compound  symmetry  method  result
monoclinic BaCO3  P21/m  r²SCAN  mean net atomic charge of Ba from Bader analysis 1.69 e; mean net atomic charge of C from Bader analysis 2.33 e; mean net atomic charge of O from Bader analysis -1.34 e
LaAgAu2  Fm-3m  r²SCAN  mean net atomic charge of La from Bader analysis 1.67 e; mean net atomic charge of Ag from Bader analysis -0.07 e; mean net atomic charge of Au from Bader analysis -0.80 e
Sr2CoIn3  P6_3/mmc  r²SCAN  mean net atomic charge of Sr from Bader analysis 1.27 e; mean net atomic charge of Co from Bader analysis -0.44 e; mean net atomic charge of In from Bader analysis -0.70 e
HfCo3P2  C2/m  r²SCAN  mean net atomic charge of Hf from Bader analysis 1.83 e; mean net atomic charge of Co from Bader analysis -0.07 e; mean net atomic charge of P from Bader analysis -0.82 e
Ho3Cu4Sn4  C2/m  r²SCAN  mean net atomic charge of Ho from Bader analysis 1.53 e; mean net atomic charge of Cu from Bader analysis -0.37 e; mean net atomic charge of Sn from Bader analysis -0.78 e
Ag14ZnSn  Amm2  r²SCAN  mean net atomic charge of Ag from Bader analysis -0.04 e; mean net atomic charge of Zn from Bader analysis 0.25 e; mean net atomic charge of Sn from Bader analysis 0.26 e
Rb2NbCl4F2  C2/m  r²SCAN+rVV10  mean net atomic charge of Rb from Bader analysis 0.88 e; mean net atomic charge of Nb from Bader analysis 2.40 e; mean net atomic charge of Cl from Bader analysis -0.69 e; mean net atomic charge of F from Bader analysis -0.71 e
CsI7Br12  P-1  r²SCAN+rVV10  mean net atomic charge of Cs from Bader analysis 0.87 e; mean net atomic charge of I from Bader analysis 0.39 e; mean net atomic charge of Br from Bader analysis -0.30 e
β-Sr2VO4  -  r²SCAN+U  mean net atomic charge of Sr from Bader analysis 1.61 e; mean net atomic charge of V from Bader analysis 2.06 e; mean net atomic charge of O from Bader analysis -1.32 e
Zr2V4Co3C3  C2/c  r²SCAN  mean net atomic charge of Zr from Bader analysis 1.70 e; mean net atomic charge of V from Bader analysis 1.19 e; mean net atomic charge of Co from Bader analysis -0.90 e; mean net atomic charge of C from Bader analysis -1.82 e
Ta2Ru3Ge2  R3m  r²SCAN  mean net atomic charge of Ta from Bader analysis 1.42 e; mean net atomic charge of Ru from Bader analysis -0.89 e; mean net atomic charge of Ge from Bader analysis -0.08 e
Sc4PdGa12  Im-3m  r²SCAN  mean net atomic charge of Sc from Bader analysis 1.47 e; mean net atomic charge of Pd from Bader analysis -0.93 e; mean net atomic charge of Ga from Bader analysis -0.41 e
Y2Cu15Al2  R-3m  r²SCAN  mean net atomic charge of Y from Bader analysis 1.76 e; mean net atomic charge of Cu from Bader analysis -0.37 e; mean net atomic charge of Al from Bader analysis 1.00 e
Pt5Cu7  C222  r²SCAN  mean net atomic charge of Pt from Bader analysis -0.40 e; mean net atomic charge of Cu from Bader analysis 0.29 e
La6NiRu2  C2/m  r²SCAN  mean net atomic charge of La from Bader analysis 0.88 e; mean net atomic charge of Ni from Bader analysis -1.54 e; mean net atomic charge of Ru from Bader analysis -1.87 e
MnRh2Zn  Fm-3m  r²SCAN  mean net atomic charge of Mn from Bader analysis 0.87 e; mean net atomic charge of Rh from Bader analysis -0.63 e; mean net atomic charge of Zn from Bader analysis 0.40 e
Y2Hf2O5Se2  I4/mmm  r²SCAN  mean net atomic charge of Y from Bader analysis 2.10 e; mean net atomic charge of Hf from Bader analysis 2.67 e; mean net atomic charge of O from Bader analysis -1.39 e; mean net atomic charge of Se from Bader analysis -1.29 e
BaSi4O9  P-6c2  r²SCAN  mean net atomic charge of Ba from Bader analysis 1.70 e; mean net atomic charge of Si from Bader analysis 3.34 e; mean net atomic charge of O from Bader analysis -1.68 e
lithium hexafluoroplatinate(IV) (Li2PtF6)  P4_2/mnm  r²SCAN  mean net atomic charge of Li from Bader analysis 0.92 e; mean net atomic charge of Pt from Bader analysis 2.04 e; mean net atomic charge of F from Bader analysis -0.65 e
trimethylamine borane (C3H12BN)  P2_1/c  r²SCAN+rVV10  mean net atomic charge of C from Bader analysis 0.11 e; mean net atomic charge of H from Bader analysis -0.08 e; mean net atomic charge of B from Bader analysis 1.93 e; mean net atomic charge of N from Bader analysis -1.29 e
Nd5Ni6In11  Cmmm  r²SCAN  mean net atomic charge of Nd from Bader analysis 1.42 e; mean net atomic charge of Ni from Bader analysis -0.71 e; mean net atomic charge of In from Bader analysis -0.26 e
Sr8AuSb5  I-4  r²SCAN+rVV10  mean net atomic charge of Sr from Bader analysis 1.38 e; mean net atomic charge of Au from Bader analysis -1.11 e; mean net atomic charge of Sb from Bader analysis -1.98 e
yttrium tantalate (YTaO4)  P2_1/c  r²SCAN  mean net atomic charge of Y from Bader analysis 2.28 e; mean net atomic charge of Ta from Bader analysis 3.05 e; mean net atomic charge of O from Bader analysis -1.33 e
Zr6C3ON2  C2/m  r²SCAN  mean net atomic charge of Zr from Bader analysis 1.98 e; mean net atomic charge of C from Bader analysis -2.18 e; mean net atomic charge of O from Bader analysis -1.50 e; mean net atomic charge of N from Bader analysis -1.92 e
C8H18BrLiN2O4  Fdd2  r²SCAN+rVV10  mean net atomic charge of Li from Bader analysis 0.91 e; mean net atomic charge of C from Bader analysis 0.62 e; mean net atomic charge of O from Bader analysis -1.32 e; mean net atomic charge of N from Bader analysis -1.10 e; mean net atomic charge of H from Bader analysis 0.13 e; mean net atomic charge of Br from Bader analysis -0.77 e
La3SnS2  Immm  r²SCAN+rVV10  mean net atomic charge of La from Bader analysis 1.57 e; mean net atomic charge of Sn from Bader analysis -1.73 e; mean net atomic charge of S from Bader analysis -1.49 e
α-BaZr(PO4)2  C2/m  r²SCAN  mean net atomic charge of Ba from Bader analysis 1.73 e; mean net atomic charge of Zr from Bader analysis 2.80 e; mean net atomic charge of P from Bader analysis 3.89 e; mean net atomic charge of O from Bader analysis -1.54 e
Zr12InAl3  P4/mmm  r²SCAN  mean net atomic charge of Zr from Bader analysis 0.44 e; mean net atomic charge of In from Bader analysis -1.48 e; mean net atomic charge of Al from Bader analysis -1.26 e
Ni3Pd3Se8  R-3m  r²SCAN  mean net atomic charge of Ni from Bader analysis 0.46 e; mean net atomic charge of Pd from Bader analysis 0.30 e; mean net atomic charge of Se from Bader analysis -0.29 e
Zn4Mn5Te3O18  C2/c  r²SCAN+U  mean net atomic charge of Zn from Bader analysis 1.36 e; mean net atomic charge of Mn from Bader analysis 1.55 e; mean net atomic charge of Te from Bader analysis 3.42 e; mean net atomic charge of O from Bader analysis -1.30 e
NaCaI3  P-6c2  r²SCAN+rVV10  mean net atomic charge of Na from Bader analysis 0.87 e; mean net atomic charge of Ca from Bader analysis 1.51 e; mean net atomic charge of I from Bader analysis -0.79 e
RuAl8  I4/mmm  r²SCAN  mean net atomic charge of Ru from Bader analysis -3.77 e; mean net atomic charge of Al from Bader analysis 0.47 e